Computed values

the gas-phase reaction cyclo[CH(SiCl3)CHCHCHCH] → Cp + SiCl3 was studied in CCSD(T)//PBE0-D3(BJ) (remark: not checked against measurements), where its enthalpy change for the reaction at 298 K equals 320.9 kJ mol⁻¹.